DFT results

r²SCAN predicts that WCo2B4 in Immm has a shear modulus of 202 GPa and a tensile modulus of 504 GPa. r²SCAN predicts that CaCu5-type SrPt5 has a shear modulus of 75 GPa and a tensile modulus of 197 GPa. r²SCAN predicts that Cu3ScO6 in Cmmm has a shear modulus of 80 GPa and a tensile modulus of 211 GPa. r²SCAN predicts that Ta2Pd9Ag in P4/mmm has a shear modulus of 84 GPa and a tensile modulus of 221 GPa. r2SCAN+rVV10 predicts that TaRuB in Pmma has a shear modulus of 159 GPa and a tensile modulus of 408 GPa. r²SCAN predicts that TbThNi2 in Amm2 has a shear modulus of 24 GPa and a tensile modulus of 65 GPa. r²SCAN gives Sc3GeTe2 in Fddd a shear modulus of 45 GPa and a tensile modulus of 112 GPa. r2SCAN+U+rVV10 gives TiV2O6 in Cm a shear modulus of 80 GPa and a tensile modulus of 206 GPa. r²SCAN gives Cu3In3O8 in P21/c a shear modulus of 56 GPa and a tensile modulus of 149 GPa. r2SCAN+rVV10 gives Ag8Hg16In7TcSe32 in P1 a shear modulus of 11 GPa and a tensile modulus of 31 GPa. r2SCAN+rVV10 gives Rb2BaCl6 in P-1 a shear modulus of 8 GPa and a tensile modulus of 22 GPa. r2SCAN+rVV10 gives rock-salt ScSb in Fm-3m a shear modulus of 42 GPa and a tensile modulus of 106 GPa.